First-principles data

Task: estimate the B2GP-PLYP-D3(BJ)//ωB97X-D3(BJ) result for the gas-phase dissociative ionization e⁻ + TeH(SiMe3) → TeH⁺ + SiMe3 + 2 e⁻ (remark: not checked against measurements).
Answer: thermochemical onset at 0 K 11.91 eV

Task: estimate the CCSD(T)//ωB97X-D3(BJ) result for the gas-phase dissociative ionization e⁻ + Cd(OH) → Cd + OH⁺ + 2 e⁻ (remark: not checked against measurements).
Answer: thermochemical onset at 0 K 14.24 eV

Q: What does ωB97M-V//ωB97X-D3(BJ) give for the gas-phase dissociative electron attachment e⁻ + SbEt → Sb + C2H5⁻ (remark: not checked against measurements)?
A: The thermochemical onset at 0 K is 2.19 eV.

Task: estimate the B2GP-PLYP-D3(BJ)//ωB97X-D3(BJ) result for the gas-phase dissociative electron attachment e⁻ + SiBr(NMe2)3 → Si(NMe2)3 + Br⁻ (remark: not checked against measurements).
Answer: thermochemical onset at 0 K 1.13 eV

Task: estimate the PBE0-D3(BJ)//ωB97X-D3(BJ) result for the gas-phase dissociative electron attachment e⁻ + ZnMe(OSiMe3) → ZnMe⁻ + OSiMe3 (remark: not checked against measurements).
Answer: thermochemical onset at 0 K 3.67 eV

Q: What does ωB97M-V//ωB97X-D3(BJ) give for the gas-phase ion-pair formation e⁻ + CoCp(CO)(NH3) → CoCp(NH3)⁻ (as loosely held pieces) + CO⁺ + e⁻ (remark: not checked against measurements; the double hybrid and the other functionals disagree; a ground state's spin is unsure; a structure keeps a stray imaginary mode)?
A: The thermochemical onset at 0 K is 15.70 eV.

Task: estimate the CCSD(T)//ωB97X-D3(BJ) result for the gas-phase ion-pair formation e⁻ + SnHMe3 → SnMe3⁺ + H⁻ + e⁻ (remark: not checked against measurements).
Answer: thermochemical onset at 0 K 8.91 eV

Task: estimate the r2SCAN-D4//ωB97X-D3(BJ) result for H atom elimination from CH$_2$SiH$_3$ upon gas-phase electron capture to leave the SiH$_3$CH⁻ anion (parent molecule: silylmethyl radical) (remark: not checked against measurements).
Answer: thermochemical onset at 0 K 3.23 eV

Q: What does ωB97M-V//ωB97X-D3(BJ) give for the gas-phase ion-pair formation e⁻ + InMe2(CH2tBu) → InMe2⁻ + CH2tBu⁺ (rearranged) + e⁻ (remark: not checked against measurements)?
A: The thermochemical onset at 0 K is 7.79 eV.

Task: estimate the r2SCAN-D4//ωB97X-D3(BJ) result for the gas-phase dissociative electron attachment e⁻ + SnCl3(OMe) → SnCl2(OMe)⁻ + Cl (remark: not checked against measurements).
Answer: thermochemical onset at 0 K -0.18 eV

Q: What does B2GP-PLYP-D3(BJ)//ωB97X-D3(BJ) give for the gas-phase reaction e + GeHF$_2$Cl → GeF$_2$Cl + H⁺ + 2e (remark: not checked against measurements)?
A: The thermochemical onset at 0 K is 17.04 eV.

Q: What does r2SCAN-D4//ωB97X-D3(BJ) give for the gas-phase dissociative ionization e⁻ + SiCl2(NEt2) → SiCl2⁺ + NEt2 + 2 e⁻ (remark: not checked against measurements)?
A: The thermochemical onset at 0 K is 11.63 eV.

Q: What does r2SCAN-D4//ωB97X-D3(BJ) give for the polar dissociation of an isolated SiOCl$_2$ molecule to SiOCl⁺ and Cl⁻ by electron impact (remark: not checked against measurements)?
A: The thermochemical onset at 0 K is 10.09 eV.

Task: estimate the PBE0-D3(BJ)//ωB97X-D3(BJ) result for gas-phase dissociative attachment (e + SiF$_4$(NH$_3$) → NH$_3$ + SiF$_4$⁻) (remark: not checked against measurements).
Answer: thermochemical onset at 0 K 0.57 eV

Q: What does ωB97M-V//ωB97X-D3(BJ) give for the gas-phase dissociative electron attachment e⁻ + GaH(OMe)2 → Ga(OMe)2⁻ + H (remark: not checked against measurements)?
A: The thermochemical onset at 0 K is 1.14 eV.

Q: What does ωB97M-V//ωB97X-D3(BJ) give for F atom elimination from AlFCl upon gas-phase electron capture to leave the AlCl⁻ anion (remark: not checked against measurements)?
A: The thermochemical onset at 0 K is 4.42 eV.